DFT results

perovskite GdAlO3 (stress-free, space group Pnma, pseudocubic axes a ≤ b ≤ c, single domain at 0 K and fixed strain) was studied in DFT-LDA, where its lowest principal static dielectric constant equals 16.0, its middle principal value of the diagonalised static permittivity tensor equals 16.7 and its largest principal component of the total (electronic + ionic) static dielectric tensor equals 17.3.